Computed values

Formula & Space group & System & Theory & Remark & ²⁷Al quadrupolar coupling constant [MHz] & Spin density integrated over the atom's Voronoi cell [electrons] \\
\hline
wurtzite AlN & P63mc & Li on Al's site next to Sc on Al's site, charge +1, spin 3/2, about Cs symmetry, nucleus: Al with 4 N at 1.85 to 1.91 Å, 1.91 Å from the atom with the most spin, mean of 2 alike & PBEsol on HSE06 geometries & - & 3.82 & 0.001 \\
alpha-Al$_2$O$_3$ & R$\bar{3}$c & nearest-neighbor Ge$_{\mathrm{Al}}$–N$_{\mathrm{O}}$ pair, charge -1, spin 1/2, about C1 symmetry, nucleus: Al with 6 O at 1.82 to 1.99 Å, 3.59 Å from the atom with the most spin & r²SCAN on HSE06 geometries & this charge is never the stable one & -3.22 & 0.003 \\
monoclinic HfO$_2$ & - & nearest-neighbor Al$_{\mathrm{Hf}}$–Li$_{\mathrm{i}}$ pair, charge +1, spin 1/2, about C1 symmetry, nucleus: Al with 5 O at 1.82 to 1.95 Å and 1 Li at 2.41 Å, part of the defect, 1.9 Å from the atom with the most spin & PBEsol on HSE06 geometries & - & 4.51 & -0.004 \\